First-principles data

Task: estimate the r²SCAN result for Ga_Zn-Vac_Zn in zinc monoxide (M_tot = 1 μ_B at q = 0, M_tot = 0 μ_B at q = -1) (remark: this method missed its lab check).
Answer: transition level above valence band (0/-1) 0.28 eV and transition level below conduction band (0/-1) 0.98 eV

Q: What does HSE06 give for a Pb_Y center in Y3Al5O12 garnet (remark: spin-orbit coupling matters here, and is left out; a charge may not be stable; the host's gap may be too narrow; this method missed its lab check)?
A: The transition level above valence band (+1/0) is 2.63 eV, the transition level below conduction band (+1/0) is 3.65 eV, the transition level above valence band (0/-1) is 2.68 eV and the transition level below conduction band (0/-1) is 3.61 eV.

Q: What does r²SCAN+rVV10 + SOC give for substitutional NO on the Se site in freestanding single-layer 1T-PtSe2 (remark: depends on the cell's size; such values missed their lab check)?
A: The transition level above valence band (0/-1) is 1.13 eV, the transition level below conduction band (0/-1) is 0.27 eV and the transition level relative to the vacuum level (0/-1) is -4.62 eV.

Task: estimate the r²SCAN with HSE06 band edges result for a Ru_Zn center in ordered Mg0.5Zn0.5O (space group Pmc2_1) (alloy with ordered site occupancies) (remark: less sure for a partly filled d or f shell; the host's gap may be too narrow).
Answer: transition level above valence band (+2/+1) 1.99 eV, transition level below conduction band (+2/+1) 1.88 eV, transition level above valence band (+1/0) 2.67 eV and transition level below conduction band (+1/0) 1.20 eV

Task: estimate the r²SCAN with HSE06 band edges result for a Re_Al center in ordered Sc0.125Al0.875N (space group Cm) (chemically ordered alloy, 2a site, 4 N neighbors, mean bond length 1.91 Å) (remark: spin-orbit coupling matters here, and is left out; less sure for a partly filled d or f shell; a charge may not be stable; an unsure finite-size correction; the host's gap may be too narrow).
Answer: transition level above valence band (-2/-3) 5.09 eV and transition level below conduction band (-2/-3) 0.26 eV

Task: estimate the r²SCAN result for tungsten interstitial in amorphous Zr2Al2O7 (averaged over the lowest-energy site in each cell) (remark: not checked against measurements; a learned potential made the glass; an electronic state is unsure).
Answer: transition level above valence band (+1/0) 3.15 eV

Task: estimate the r²SCAN result for B_Si-Y_Hf in hafnium(IV) silicate (space group I4_1/amd) (most stable configuration of each charge state) (remark: not checked against measurements).
Answer: transition level above valence band (0/-1) 0.45 eV, pressure coefficient of the transition level's height above the valence band (0/-1) -16 meV/GPa and pressure coefficient of the transition level's depth below the conduction band (0/-1) 41 meV/GPa

Task: estimate the HSE06 result for C_Ge-N_Ge in germanium (M_tot = 1 μ_B at q = -2, M_tot = 0 μ_B at q = -3) (remark: it has rearranged away from the named sites; one charge is never the lowest (negative U); depends on the cell's size).
Answer: transition level above valence band (-2/-3) 0.62 eV and transition level below conduction band (-2/-3) 0.17 eV